Q: What does ωB97M-V//ωB97X-D3(BJ) give for the gas-phase ligand exchange VCl4 + SiH3N(CH3)2 → V(N(CH3)2)Cl3 + SiH3Cl (remark: not checked against measurements)?
A: The activation enthalpy at 298 K relative to the separated reactants on the doublet surface is 18.9 kJ mol⁻¹.

Task: estimate the r2SCAN with HSE06 band edges result for the Ar_i defect in ordered In0.5Al0.5P (#115) (remark: the carriers may be the host's own; a lower state may be missing).
Answer: zero-phonon line for electron capture in charge state +2 1.65 eV, relaxation energy for electron capture in charge state +2 0.83 eV, average phonon energy for electron capture in charge state +2 18 meV, Huang–Rhys factor (lower bound) for electron capture in the +2 charge state 45.2, classical barrier height E_b for radiationless electron capture at defect charge +2 0.20 eV and PL band width W(300 K) for electron capture by the +2 state 0.50 eV

Q: What does RPBE give for intergranular diffusion of Pd along the Σ5 (310)[001] symmetrical tilt boundary in fcc Rh (remark: the same calculation in r2SCAN missed its lab check; may depend on the cell's width)?
A: The migration activation energy E_m of interstitial(cy) Pd parallel to [001] is 0.57 eV and the migration activation energy E_m of interstitial(cy) Pd parallel to [1-30] is 0.67 eV.

Q: What does RPBE on rescaled r2SCAN geometries give for the substitutional-interstitial Ru-N pair (Ru on the Mo site) in molybdenum (Mo) (#229) (108-site supercell, 1.93 Å apart, sharing no host neighbours, N beside 5 Mo) (remark: not checked against measurements; the interaction reaches far, so further shells and periodic images may matter)?
A: The pair binding energy (positive when binding is favorable) is 0.194 eV.

Task: estimate the HISS result for a P_Si-Vac_N pair in beta-trisilicon tetranitride (on the N site with 3 Si neighbours at a mean 1.74 Å, net spin 0 μB at charge -2 and 1 μB at charge -3) (remark: a lower electronic state was found; it has rearranged away from the named sites; such values missed their lab check).
Answer: vertical emission energy for radiative electron capture at charge state -2 0.36 eV, E_opt (vertical), electron photoionization to the conduction band from charge -3 3.71 eV, vertical transition energy for radiative hole capture, initial charge state -3 2.92 eV and vertical optical transition energy for hole ionization at q = -2 6.27 eV

Task: estimate the RPBE-D3//r2SCAN+rVV10 result for octafluorocyclobutane adsorbed on fluorinated β-Ga2O3(010), with 2.9 terminal F and 8.7 bridging F per nm² (coverage 0.73 per nm², intact) (remark: not checked against measurements; the surface is metastable, as it has a lower form).
Answer: E_ad (negative values indicate attraction to the surface) -0.23 eV

Q: What does r2SCAN meta-GGA give for the Cr_i defect in Ti2AlC (#194) (remark: not checked against measurements)?
A: The E_sol(Cr) vs. bulk Cr is 2.00 eV.

Task: estimate the HISS result for the Ag_Si defect in α-quartz silicon(IV) oxide (#154) (net spin 2 μB at charge +1 and 1 μB at charge 0) (remark: the same atoms are lower as another defect).
Answer: configuration coordinate displacement ΔQ for the +1/0 transition 4.19 amu^½ Å and largest shift in atomic position between the relaxed +1 and 0 charge states 0.26 Å

Q: What does ωB97M-V/C-PCM//B3LYP-D4 give for the aqueous cleavage of the B-O bond of B(OH)F-OSi(OH)3 (a cluster model of borosilicate glass) by water (helped by NH3) (3 further explicit waters, etchant at 1 mol/L, associative path) (remark: this method missed its lab check)?
A: The largest free energy barrier at 25 °C measured from the reactants or any preceding minimum is 58.0 kJ mol⁻¹ and the log₁₀(k_TST/s⁻¹) per bond (25 °C, [etchant] = 1 M) is 2.6.

Q: What does optB88-vdW on rev-vdW-DF2 geometries give for an ordered monolayer of the carboxylic acid C12H25NO2 (R-COOH → RCOO* + ½ H2, R = 11-aminoundecyl) on clean Co(0001) single-crystal surface (4.76 molecules per nm², 1 per cell) (remark: not checked against measurements; uncertain by about 0.2 μB)?
A: The coating-induced spin moment change of the ferromagnetic slab is -0.1 μB per molecule.

Q: What does PBEsol ΔSCF on r2SCAN+rVV10 geometries give for a C atom (in C8H25HfN4; bonded to 3 H and N; C-N 1.47 Å; one of 2 alike) of reacted Hf(NMe2)4 (turned into C8H25HfN4 (with H from the slab, on Hf and O)) on hydroxylated monoclinic HfO2(001), with 7.6 bridging OH per nm² (coverage 0.95 per nm²) (remark: not checked against measurements; other products may be lower)?
A: The C 1s binding-energy shift relative to gas-phase Hf(NMe2)4 (C bonded to 3 H and N), averaged over 8 atoms of this kind is -0.96 eV.

Q: What does r2SCAN with semicore states give for an O atom (bonded to 2 In and 2 Zn at 2.02 to 2.23 Å) in amorphous In-Ga-Zn oxide (In:Ga:Zn = 5:1:6) (defect-free, quenched sample 7) (remark: such values missed their lab check; a learned potential made the glass)?
A: The ¹⁷O NMR quadrupolar coupling parameter C_Q is 3.56 MHz.